DFT results

| formula | space group | functional | free-carrier plasma frequency [eV] | rms electron group velocity at E_F [×10⁵ m/s] | ρ_0λ product [×10⁻¹⁶ Ω m²] | ω_p,min [eV] | largest principal value of ω_p [eV] | electrical resistivity times electron mean free path (ρ·λ) for transport along the best axis [×10⁻¹⁶ Ω m²] |
|---|---|---|---|---|---|---|---|---|
| Au3GeSb2 | I4/mmm | DFT-r2SCAN | 8.09 | 11.4 | 9.24 | 5.33 | 9.16 | 7.54 |
| IrLa2Ca2 | P4/mmm | DFT-r2SCAN | 2.73 | 3.74 | 26.9 | 2.49 | 2.85 | 25.4 |
| Nb3CaSe6 | P63/mcm | DFT-r2SCAN | 1.99 | 2.96 | 37.1 | 1.10 | 2.31 | 27.5 |
| SnTiAu2 | P4/mmm | DFT-r2SCAN | 2.63 | 3.17 | 29.3 | 2.44 | 2.97 | 20.6 |
| Zr2Se3 | Cc | DFT-r2SCAN | 2.79 | 3.79 | 24.5 | 1.11 | 3.41 | 17.2 |
| Ca3PdAu3 | C2/m | DFT-r2SCAN | 3.41 | 5.84 | 26.9 | 3.19 | 3.61 | 24.8 |
| Bi2PtSr2 | C2/m | r²SCAN+rVV10 | 2.43 | 4.38 | 39.7 | 1.94 | 2.96 | 28.6 |
| Al2PtIrLa | P4/nmm | DFT-r2SCAN | 3.83 | 4.38 | 16.0 | 3.29 | 4.07 | 14.1 |
| CrTiAs | P-62m | DFT-r2SCAN | 1.96 | 1.76 | 26.7 | 1.57 | 2.56 | 16.7 |
| Hf2TiAgN | P4/mmm | DFT-r2SCAN | 3.19 | 4.11 | 21.4 | 2.75 | 3.39 | 19.7 |
| Ta2Se | P4/nmm | r²SCAN+rVV10 | 2.85 | 3.00 | 20.7 | 2.18 | 3.13 | 17.8 |
| ScY2Te | Amm2 | r²SCAN+rVV10 | 1.92 | 3.05 | 42.3 | 1.10 | 2.81 | 20.1 |